Simulation summary

Task: estimate the GLLB-SC result for Mg3TeSe2 (Immm, orthorhombic) (under biaxial strain of -1% in the (010) plane).
Answer: harmonic mean of the directional hole effective masses 0.493 mₑ

Task: estimate the AK13 result for C6H6N2O2Te (P-1, triclinic) (under biaxial strain of +2% in the (001) plane).
Answer: harmonic mean of the directional hole effective masses 3.442 mₑ

Task: estimate the mBJ result for AgLa5Se8 (I-4, tetragonal).
Answer: harmonic mean of the directional hole effective masses 1.222 mₑ

Task: estimate the LDA result for Pb2ZrSnO6 (Pm) (remark: doubtful).
Answer: harmonic mean of the directional hole effective masses 0.916 mₑ

Q: What does LDA+U give for VCs3O4 (Imm2, orthorhombic) (keeping the Cs3TaO4 lattice) (remark: doubtful)?
A: The harmonic mean of the directional hole effective masses is 4.445 mₑ.

Q: What does TASK give for Al2IrCoBe8 (P-4m2, tetragonal)?
A: The harmonic mean of the directional hole effective masses is 0.277 mₑ and the median of the optical transition energies is 3.342 eV.

Task: estimate the TASK result for Mg2BaP2O8 (P-3, trigonal) (under biaxial strain of -1% in the (0001) plane) (remark: doubtful).
Answer: harmonic mean of the directional hole effective masses 6.178 mₑ

Q: What does r²SCAN give for In2Al2BaO7 (P6_3/m, hexagonal) (under 4.5 GPa pressure) (remark: doubtful)?
A: The harmonic mean of the directional hole effective masses is 1.933 mₑ.

Q: What does r²SCAN give for β-berlinite (AlPO4) (under biaxial strain of -1% in the (0001) plane) (remark: doubtful)?
A: The harmonic mean of the directional hole effective masses is 2.971 mₑ.

Q: What does SCAN give for NaAuH2S2 (Pm) (remark: doubtful)?
A: The harmonic mean of the directional hole effective masses is 1.091 mₑ.

Task: estimate the LDA result for HfSn4S4Se6 (P3m1, trigonal).
Answer: harmonic mean of the directional hole effective masses 0.548 mₑ

Q: What does SCAN give for ordered Cs0.5K0.5HCl2 (I422, tetragonal) (remark: doubtful)?
A: The harmonic mean of the directional hole effective masses is 1.391 mₑ.

Task: estimate the r²SCAN result for Bi2Se3 (P31c) (+1% biaxial strain in the (10-10) plane) (remark: doubtful).
Answer: harmonic mean of the directional hole effective masses 0.568 mₑ
In experiments on unstrained Bi2Se3 (R-3m), the hole mass is 0.12 m_e.

Task: estimate the HSE06+D3(BJ) result for CI3F (Pnma, orthorhombic) (remark: doubtful).
Answer: harmonic mean of the directional hole effective masses 1.151 mₑ

Task: estimate the vdW-DF-cx result for Mo2ZrO8 (C2/m, monoclinic) (+1.6% uniaxial strain parallel to [001]).
Answer: harmonic mean of the directional hole effective masses 2.268 mₑ

Q: What does rVV10 give for C6H3F3 (C2/c, monoclinic) (under 3 GPa pressure) (remark: doubtful)?
A: The harmonic mean of the directional hole effective masses is 5.774 mₑ.